Simulation summary

## CSi7 in P-4m2, P substituting for C, 1 in 4
r2SCAN results
density of states within about 0.4 eV of the Fermi level: 0.101 states/eV per atom

## GeSi5C5Sn in No. 156, antimony incorporated on the silicon sublattice (Sb_Si) (site 1 of 5), 1 in 15
PBEsol results
density of states within about 0.4 eV of the Fermi level: 0.188 states/eV per atom

## TaMoS4 in No. 187
r2SCAN+rVV10 results
remark: doubtful
density of states within about 0.4 eV of the Fermi level: 0.314 states/eV per atom

## CsCl-type LuAu, neutral lutetium vacancy defect (Vac_Lu), 32-atom cell
WC results
density of states within about 0.4 eV of the Fermi level: 0.560 states/eV per atom

## SrAl4 in I4/mmm, In substituting for Al (4-fold site), 1 in 20
r2SCAN+D3(BJ) results
density of states within about 0.4 eV of the Fermi level: 0.249 states/eV per atom

## ordered Sn0.5Ge0.5 in No. 166
LDA results
density of states within about 0.4 eV of the Fermi level: 0.197 states/eV per atom

## NbW2MoSe8 in No. 25, sulfur incorporated on the selenium sublattice (S_Se) (site 1 of 4), 1 in 16
GFN1-xTB (tight binding) results
density of states within about 0.4 eV of the Fermi level: 0.375 states/eV per atom

## Ca4Ag2PbBi in R-3m, Pd substituting for Ag, 1 in 8
PBE results
remark: doubtful
density of states within about 0.4 eV of the Fermi level: 0.362 states/eV per atom

## Hf2SSeTe2 in P3m1
optB88-vdW results
remark: doubtful: the average over energy may be far from the value at the Fermi level itself, and can even change the other way
density of states within about 0.4 eV of the Fermi level: 0.385 states/eV per atom

## PbCdTe2 in No. 166, aluminum incorporated on the cadmium sublattice (Al_Cd), 25% Al
PBEsol results
density of states within about 0.4 eV of the Fermi level: 0.209 states/eV per atom

## ordered Si2.5Ge0.5C2 in No. 8, phosphorus incorporated on the silicon sublattice (P_Si) (next to 3 C), 1 in 15
r2SCAN results
density of states within about 0.4 eV of the Fermi level: 0.088 states/eV per atom

## rock-salt CdTe in Fm-3m
PBEsol results
remark: doubtful
density of states within about 0.4 eV of the Fermi level: 0.379 states/eV per atom

## Zr5Al2C3 in No. 166, neutral aluminum-on-zirconium antisite defect (Al_Zr) (site 1 of 3), 30-atom cell
PBEsol results
density of states within about 0.4 eV of the Fermi level: 0.355 states/eV per atom

## TaWS2Se2 in No. 156, vanadium incorporated on the tantalum sublattice, 1 in 4
PBEsol results
density of states within about 0.4 eV of the Fermi level: 0.347 states/eV per atom
spin polarisation near the Fermi level: -3.89 %
net spin moment of the cell: 1.362 μB
largest spin moment on one atom: 0.719 μB

## Ta2F in No. 69, neutral tantalum vacancy defect (Vac_Ta), 36-atom cell
PBEsol results
density of states within about 0.4 eV of the Fermi level: 0.631 states/eV per atom

## NbW3S8 in No. 6
r2SCAN results
density of states within about 0.4 eV of the Fermi level: 0.372 states/eV per atom

## tetragonal molybdenum monoboride, (110) face, 5.5 Å film
PBE results
density of states within about 0.4 eV of the Fermi level: 0.566 states/eV per atom

## Mg6CuSn in Amm2
WC results
density of states within about 0.4 eV of the Fermi level: 0.394 states/eV per atom

## Si2CGe in No. 160
LDA results
density of states within about 0.4 eV of the Fermi level: 0.116 states/eV per atom

## Al8BC5 in No. 166, neutral interstitial nitrogen atom (N_i), 42-atom cell
PBEsol results
remark: doubtful: the average over energy may be far from the value at the Fermi level itself, and can even change the other way
density of states within about 0.4 eV of the Fermi level: 0.065 states/eV per atom

## Be2Ta in No. 227, copper incorporated on the tantalum sublattice (Cu_Ta), 1 in 8
PBEsol results
density of states within about 0.4 eV of the Fermi level: 0.544 states/eV per atom

## In4BAs2Sb3 in No. 8, neutral antimony vacancy defect (Vac_Sb) (next to 4 In), 30-atom cell
PBEsol results
density of states within about 0.4 eV of the Fermi level: 0.212 states/eV per atom

## MnFeCoGa in No. 216
PBEsol results
density of states within about 0.4 eV of the Fermi level: 0.856 states/eV per atom
spin polarisation near the Fermi level: 72.78 %
largest spin moment on one atom: 2.447 μB

## LiTi2O4 in No. 141
LDA results
density of states within about 0.4 eV of the Fermi level: 0.357 states/eV per atom